DFT results

DD-PBE0 predicts that low-density a-InGaZnO4 containing one V_O, ρ = 5.24 g cm⁻³ (32 sites able to capture electrons sampled, EF − E_CBM = 0) (remark: a learned potential made the glass; not checked against measurements) has a share of sites whose stable charge is 0 of 100 %.
DD-PBE0 predicts that O vacancy in amorphous In–Ga–Zn–O with a cation ratio In:Ga:Zn of 3:2:1 (32 sites able to capture electrons sampled, EF − E_CBM = 0) (remark: a learned potential made the glass; not checked against measurements) has a share of sites whose stable charge is 0 of 66 % and a share of sites whose stable charge is +2 of 34 %.
HSE06 hybrid DFT predicts that an O vacancy in amorphous In-Ga-Zn oxide (In:Ga:Zn = 1:1:2) (32 sampled sites that can trap electrons, Fermi level at the conduction band minimum) (remark: a learned potential made the glass; not checked against measurements) has a share of sites whose stable charge is 0 of 59 % and a share of sites whose stable charge is +2 of 41 %.
HISS gives an O vacancy in amorphous Ga-Zn oxide (Ga:Zn = 1:1) (32 sampled sites that can trap electrons, Fermi level at the conduction band minimum) (remark: a learned potential made the glass; not checked against measurements) a share of sites whose stable charge is 0 of 94 % and a share of sites whose stable charge is +2 of 6 %.
DD-PBE0 predicts that O-vacancy defect in an a-In-Ga-O film composition of In:Ga = 1:2 (atomic) (32 sites able to capture electrons sampled, EF − E_CBM = 0) (remark: a learned potential made the glass; not checked against measurements) has a share of sites whose stable charge is 0 of 81 % and a share of sites whose stable charge is +2 of 19 %.
DD-PBE0 predicts that O vacancy in amorphous In–Ga–Zn–O with a cation ratio In:Ga:Zn of 5:1:6 (27 sites able to capture electrons sampled, EF − E_CBM = 0) (remark: a learned potential made the glass; not checked against measurements) has a share of sites whose stable charge is 0 of 70 % and a share of sites whose stable charge is +2 of 30 %.
DD-PBE0 gives O vacancy in amorphous In–Ga–Zn–O with a cation ratio In:Ga:Zn of 1:2:1 (32 sites able to capture electrons sampled, EF − E_CBM = 0) (remark: a learned potential made the glass; not checked against measurements) a share of sites whose stable charge is 0 of 100 %.
HISS gives O vacancy in amorphous In–Ga–Zn–O with a cation ratio In:Ga:Zn of 1:3:6 (32 sites able to capture electrons sampled, EF − E_CBM = 0) (remark: a learned potential made the glass; not checked against measurements) a share of sites whose stable charge is 0 of 81 % and a share of sites whose stable charge is +2 of 19 %.
HISS gives O vacancy in amorphous In–Ga–Zn–O with a cation ratio In:Ga:Zn of 2:3:1 (32 sites able to capture electrons sampled, EF − E_CBM = 0) (remark: a learned potential made the glass; not checked against measurements) a share of sites whose stable charge is 0 of 69 % and a share of sites whose stable charge is +2 of 31 %.
HSE06 hybrid DFT gives O vacancy in amorphous In–Ga–Zn–O with a cation ratio In:Ga:Zn of 1:1:4 (24 sites able to capture electrons sampled, EF − E_CBM = 0) (remark: a learned potential made the glass; not checked against measurements) a share of sites whose stable charge is 0 of 54 % and a share of sites whose stable charge is +2 of 46 %.
HSE06 hybrid DFT predicts that an O vacancy holding two H in amorphous Ga2O3 (8 sites able to capture electrons sampled, EF − E_CBM = 0) (remark: a learned potential made the glass; not checked against measurements) has a share of sites whose stable charge is 0 of 100 %.